DFT results

α-cristobalite SiO$_{2}$(101) with a single-silanol density of 4.9 nm⁻², band of the antisymmetric deformation of CH3 bonded to Si (6 modes per cell) at the reacting site after the step O-H* + SiMe3(NMe2) → O-SiMe3* + HNMe2, 1.6 nm² cell by r²SCAN+rVV10 (remark: not checked against measurements; the product may have lower forms) -> integrated IR absorption intensity per cell, polarised along the surface normal 8.4 km/mol